First-principles data

Calculations on the (311) surface of DyRhZn2 [Fm-3m] with DFT (PBEsol) yield a work function of 3.36 eV.
With derived from HSE06, and from the Bethe-Salpeter equation (on r2SCAN's bands, from G0W0's gap), with any spin-orbit correction, we obtain for Ca₃Zr₂O₇ [Cmcm, No. 63] a photon energy of the first bright exciton, with its try's spin-orbit shift of 5.55 eV.
Calculations on HgTe6 [C2] (temperature: 300, bands: hse06, carriers: electrons, doping: 19) with phonons at Γ and the response to a field (r2SCAN+rVV10) yield a static permittivity, as AMSET was given it of 43.1 and a polar phonon's effective energy of 11 meV.
Calculations on NaInSn [P6₃mc, No. 186] with r2SCAN meta-GGA yield a volume of 26.8 Å³ per atom.
Calculations on Pd₂Ag₁₁Zn₇ [P4/mmm, No. 123] with phonons alone in r2SCAN, at 300 K yield a mean free path of electrons at 300 K in r2SCAN of 13.9 nm.
Calculations on an ordered Hf₀.₂₅Ti₀.₇₅(30-31) slab [P6₃/mmc, No. 194] with r2SCAN meta-GGA yield a surface energy of 2.11 J/m².
Measurements on Cr2O3 (R-3c) find a band gap of 3.4 eV. With r2SCAN+DMFT at 600 K with no U on the anions, we obtain for Rh2O3(II)-type Cr₂O₃ (double counting: following, bands: r2scan, kelvin: 600, wavelength: 633) a gap of the paramagnet in DMFT's optics of 2.0 eV, a reflectance at 633 nm by DMFT of 26 %, an absorption coefficient at 633 nm by DMFT of 0.0 per μm, a photon energy at which an insulator's absorption reaches 5 per μm by DMFT of 2.1 eV and a solar absorptance of an insulator's 200 nm film by DMFT of 32 %.
Calculations on HgAs₂ [P2₁/c, No. 14] with r2SCAN meta-GGA yield a net magnetic moment of 0.00 μB per atom.
With r2SCAN meta-GGA, we obtain for NiAs-type MgTe [P6₃/mmc, No. 194] a shear modulus of 24 GPa and a Young's modulus of 62 GPa.
Calculations on Ba₄RuO₆ [R-3c, No. 167] with HSE06 hybrid DFT yield a highest vibration at Γ, without the longitudinal shift, in HSE06 of 555 cm⁻¹, a strength of the strongest infrared line in HSE06 of 2518 km/mol per formula unit, a strength per volume of all the infrared lines in HSE06 of 44.17 km/mol per Å³, a share of the strongest infrared line in the strength of all, in HSE06 of 30 % and a frequency of the strongest infrared line in HSE06 of 409 cm⁻¹.
Calculations on Ba₂CdNbO₆ [Fm-3m, No. 225] with r2SCAN meta-GGA yield a density of 6.50 g/cm³, an energy above competing phases of 82 meV/atom, a cohesive energy of 5.44 eV/atom and a states at Fermi level of 0.35 per eV per atom.
Calculations on SiB₄O₈ [C2, No. 5] with Slack's formula on r2SCAN's elastic constants yield a lattice thermal conductivity at 300 K by Slack's formula of 45.4 W/(m K).
With HSE06, of the electrons alone, at long wavelengths, we obtain for Ra(N3)F [P4/nmm] a birefringence of 0.292 and a refractive index of 1.625.
Experimentally, AgBiS2 (phase not stated) has a thermal conductivity of 0.68 W/(m K) (298 K, lattice part, n-type). Calculations on AgBiS₂ [C2/c, No. 15] (temperature: 300) with HSE06 hybrid DFT yield a lattice thermal conductivity along c at 300 K by the Boltzmann equation in HSE06 of 0.73 W/(m K).
Calculations on Ca₇YPd₈ [Pm-3m, No. 221] with DFT (PBEsol) yield a resistivity at 300 K of 9.2 μΩ cm.
Calculations on CsNaY2In(O2)F9 [Amm2] with HSE06 hybrid DFT yield a computed band gap of 5.62 eV.